Formula	Space group	System	Method	Remark	Result
P (phosphorus)	#64	(001) face, black-phosphorus-type structure, axes a < c < b, 17.9 Å slab, with a stepped cut in a cell of 3.30 × 10.68 Å, for the P atom 1.28 Å below the outermost atom	r²SCAN+rVV10	-	Bader charge 0.01 e; closest P–P separation 2.223 Å
PtSi (platinum silicide)	#62	(001) face, MnP-type structure, axes b < a < c, 17.9 Å slab, cut between atomic planes 0.98 Å apart, with Si outermost on both sides, reconstructed in a cell of 5.61 × 7.22 Å, on one of the slab's two faces, for the Pt atom 1.01 Å below the outermost atom	DFT (r2SCAN)	in r2SCAN the structure is unstable, or nearly so, even before it's strained	Bader partial charge Q_B (min. of 2 distinct values) -1.22 e; net Bader charge, the higher of its 2 different values -1.21 e; nearest-neighbor Pt–Si distance (smaller of 2 distinct values) 2.38 Å; d_min(Pt–Si), higher of 2 distinct values 2.381 Å